DFT results

compound & method & formation energy [eV per atom] \\
\hline
Heusler Ni$_2$TaAl & HSE06 hybrid DFT & -0.48 \\